- amorphous SiO2 with 4.1 OH per nm², reaction O-H* + SiH(NMe2)3 → O-SiH(NMe2)2* + HNMe2 (SiH(NMe2)3 = tris(dimethylamino)silane) at a full inhibitor layer of (dimethylamino)trimethylsilane (bound by SiMe3(NMe2) + H* → SiC3H9* + C2H7N; 2.8 per nm²), 1.45 nm² cell: rev-vdW-DF2//r2SCAN+rVV10 (remark: not checked against measurements; a higher saddle may lie on the way; an unconfirmed saddle; one patch of a glass that a learned potential made; the slab has a lower form) saddle-point energy relative to the isolated reactants 1.68 eV, surface reaction barrier starting from the adsorbed state 2.24 eV, increase in TS energy caused by the inhibitor, relative to the uninhibited surface, each at its best site 2.24 eV
- TiN(100) (clean surface), reaction MoF6 → MoF6* (between the inhibitors) at a full inhibitor layer of ethanol (bound by EtOH → C2H5O* + ½ H2; 6.7 per nm²), 1.78 nm² cell: rev-vdW-DF2//r2SCAN+rVV10 (remark: not checked against measurements; the top may be a constrained point on the way into the layer) saddle-point energy relative to the isolated reactants -0.02 eV
- amorphous HfO2 surface bearing 6.7 OH groups per nm², reaction O-[C4H12NSi]* + MoCl5 → O-MoCl4* + [C4H12NSi]Cl at a full inhibitor layer of bis(dimethylamino)dimethylsilane (bound by SiMe2(NMe2)2 + H* → SiC4H12N* + C2H7N; 1.7 per nm²), 1.19 nm² cell: HSE06-D3(BJ)//r2SCAN+rVV10 (remark: not checked against measurements; an unconfirmed saddle; one patch of a glass that a learned potential made; other bonds change too) saddle-point energy relative to the isolated reactants -0.43 eV
- clean TiSi2(001) with the C54 structure, reaction Hf(NMe2)4 → C8H23HfN4* + H* (by C-H scission; Hf(NMe2)4 = tetrakis(dimethylamido)hafnium) at a full inhibitor layer of (dimethylamino)trimethylsilane (bound by SiMe3(NMe2) → SiC3H9* + C2H6N*; 1.3 per nm²), 1.57 nm² cell: rev-vdW-DF2//r2SCAN+rVV10 (remark: not checked against measurements; the slab has a lower form) saddle-point energy relative to the isolated reactants 0.38 eV, surface reaction barrier starting from the adsorbed state 1.01 eV, increase in TS energy caused by the inhibitor, relative to the uninhibited surface, each at its best site 2.63 eV, E(adsorbed products) − E(separated reactants) -0.01 eV
- bare Ru(0001), reaction C4H9S* + H2 → BuSH + H* at a full inhibitor layer of butanethiol (bound by BuSH → C4H9S* + ½ H2; 5.7 per nm²), 1.57 nm² cell: optB88-vdW//r2SCAN+rVV10 (remark: r2SCAN+rVV10 missed its lab check on layers' densities and losses; a higher saddle may lie on the way; a lower path may exist; the saddle may be that of another motion) saddle-point energy relative to the isolated reactants 0.76 eV, largest barrier from any local minimum along the path 1.25 eV
- amorphous Ta2O5 surface bearing 4.7 OH groups per nm², reaction O-H* + HfCpCl3 → O-HfCl3* + CpH (HfCpCl3 = trichloro(cyclopentadienyl)hafnium), 1.27 nm² cell: ωB97M-V//r2SCAN+rVV10 (remark: r2SCAN+rVV10 missed its lab check on barriers; one patch of a glass that a learned potential made; other bonds change too; the slab has a lower form) saddle-point energy relative to the isolated reactants -0.55 eV
- bare copper(111), reaction [C4H9S]* + Ta(NMe2)5 → NMe2* + [C4H9S]Ta(NMe2)4 (Ta(NMe2)5 = pentakis(dimethylamido)tantalum) at a full inhibitor layer of butanethiol (bound by BuSH → C4H9S* + ½ H2; 6.1 per nm²), 1.48 nm² cell: r2SCAN+rVV10 (remark: not checked against measurements; a surface atom is drawn up, over an unknown barrier; an inhibitor lifts off the surface, over an unknown barrier; includes a rearrangement of the surface; the top may be a constrained point on the way into the layer) saddle-point energy relative to the isolated reactants 2.95 eV
- bare tungsten(110), reaction MoCl5 → MoCl4* + Cl* at a full inhibitor layer of p-toluidine (bound by toluidine → C7H8N* + ½ H2; 2.0 per nm²), 1.48 nm² cell: r2SCAN+rVV10 (remark: not checked against measurements; the inhibitors move aside, over an unknown barrier) saddle-point energy relative to the isolated reactants -0.14 eV, increase in TS energy caused by the inhibitor, relative to the uninhibited surface, each at its best site 6.62 eV, E(adsorbed products) − E(separated reactants) -1.26 eV
- amorphous Al2O3 surface bearing 7.2 OH groups per nm², reaction WF6 → WF5* + F* at a full inhibitor layer of acetic acid (bound by AcOH + OH* → C2H3O2* + H2O; 5.4 per nm²), less one molecule per cell,, 1.11 nm² cell: r2SCAN+rVV10 (remark: not checked against measurements; a higher saddle may lie on the way; a surface atom is drawn up, over an unknown barrier; one patch of a glass that a learned potential made; the reference layer relaxed to a lower form; the slab has a lower form; the top may be a constrained point on the way into the layer) saddle-point energy relative to the isolated reactants 1.94 eV, increase in TS energy caused by the inhibitor, relative to the uninhibited surface, each at its best site 3.40 eV
- sp²-bonded a-BN, reaction B-N + H2 → B-H + H-N of one molecule with one B-N bond, mean over 3 typical bonds: r2SCAN+rVV10 (remark: barely checked against measurements; the glass is a bond-switching model; probably about 0.2 eV too low, to judge by coupled cluster on molecules; at some sites the attacked bond doesn't fully break) TS energy (relative to the isolated molecule and bare glass) 1.94 eV, activation barrier ΔE‡ referenced to the molecule's most stable precursor state at the bond 1.59 eV
- amorphous Si2N2O with 1.7 NH2, 3.4 OH and 3.4 NH per nm², reaction N-H* + MoCl5 → N-MoCl4* + HCl, 1.18 nm² cell: rev-vdW-DF2//r2SCAN+rVV10 (remark: r2SCAN+rVV10 missed its lab check on barriers; its edge-sharing tetrahedra may be unusually reactive; one patch of a glass that a learned potential made; the slab has a lower form) saddle-point energy relative to the isolated reactants -0.37 eV
- NH2/NH-terminated amorphous Si3N4 (4.3 NH2/nm², 4.3 NH/nm²), reaction N-H* + Hf(NMe2)4 → N-Hf(NMe2)3* + HNMe2 (Hf(NMe2)4 = tetrakis(dimethylamido)hafnium) at a full inhibitor layer of hexafluoroacetylacetone (enol) (bound by Hhfac + NH2* → C5HO2F6* + NH3; 1.7 per nm²), less one molecule per cell,, 1.16 nm² cell: HSE06-D3(BJ)//r2SCAN+rVV10 (remark: not checked against measurements; its edge-sharing tetrahedra may be unusually reactive; one patch of a glass that a learned potential made; the slab has a lower form) saddle-point energy relative to the isolated reactants -0.53 eV, surface reaction barrier starting from the adsorbed state 0.53 eV, increase in TS energy caused by the inhibitor, relative to the uninhibited surface, each at its best site 0.40 eV, E(adsorbed products) − E(separated reactants) -1.42 eV, reaction energy between isolated reactants and isolated products -0.89 eV
- Cu2O(100) surface bearing 5.6 bridging OH groups per nm², representing the native oxide of copper, reaction Hf(NMe2)4 → Hf(NMe2)3* + NMe2* (Hf(NMe2)4 = tetrakis(dimethylamido)hafnium) at a full inhibitor layer of 3-hexyne (bound by hexyne + H* → C6H11*; 2.8 per nm²), less one molecule per cell,, 1.43 nm² cell: rev-vdW-DF2//r2SCAN+rVV10 (remark: not checked against measurements; an unconfirmed saddle) saddle-point energy relative to the isolated reactants 0.46 eV, surface reaction barrier starting from the adsorbed state 1.17 eV
- Si40O40N18C10H14 model of amorphous SiOCN with 11 at.% hydrogen, reaction Si-O + H2 → Si-H + H-O of one molecule with one Si-O bond, at one 1.62 Å bond picked as typical, with the attacked Si bonded to 3 O and 1 N, and the leaving O to 2 Si at an angle of 120° to the bond: r2SCAN on r2SCAN+rVV10 geometries (remark: barely checked against measurements; the glass is a bond-switching model; probably about 0.2 eV too low, to judge by coupled cluster on molecules; the attacked bond doesn't fully break) TS energy (relative to the isolated molecule and bare glass) 2.89 eV, activation barrier ΔE‡ referenced to the molecule's most stable precursor state at the bond 2.90 eV
- bare molybdenum(110), reaction AlEt3 → AlEt2* + Et* (AlEt3 = triethylaluminium) at a full inhibitor layer of (dimethylamino)trimethylsilane (bound by SiMe3(NMe2) → SiC5H14N* + ½ H2; 2.0 per nm²), less one molecule per cell,, 1.54 nm² cell: optB88-vdW//r2SCAN+rVV10 (remark: not checked against measurements) saddle-point energy relative to the isolated reactants -2.05 eV, surface reaction barrier starting from the adsorbed state 0.26 eV, increase in TS energy caused by the inhibitor, relative to the uninhibited surface, each at its best site 0.02 eV, E(adsorbed products) − E(separated reactants) -2.59 eV
- bare cobalt(0001), reaction Ru(tmm)(CO)3 → Ru(tmm)(CO)2* + CO* (Ru(tmm)(CO)3 = tricarbonyl(trimethylenemethane)ruthenium) at a full inhibitor layer of 3-hexyne (bound by hexyne → C6H9* + ½ H2; 3.4 per nm²), 1.47 nm² cell: rev-vdW-DF2//r2SCAN+rVV10 (remark: not checked against measurements; the top may be a constrained point on the way into the layer) saddle-point energy relative to the isolated reactants 2.17 eV, increase in TS energy caused by the inhibitor, relative to the uninhibited surface, each at its best site 4.57 eV
- hydroxylated (-111) surface of monoclinic ZrO2, with 4.5 bridging OH groups per nm², reaction Ru(tmm)(CO)3 → Ru(tmm)(CO)2* + CO (Ru(tmm)(CO)3 = tricarbonyl(trimethylenemethane)ruthenium) at a full inhibitor layer of trimethoxy(propyl)silane (bound by Si(nPr)(OMe)3 + H* → SiC5H13O2* + CH4O; 2.3 per nm²), 1.33 nm² cell: r2SCAN+rVV10 (remark: not checked against measurements; from a constrained structure, not a true saddle) saddle-point energy relative to the isolated reactants 4.99 eV, surface reaction barrier starting from the adsorbed state 5.51 eV, increase in TS energy caused by the inhibitor, relative to the uninhibited surface, each at its best site 4.29 eV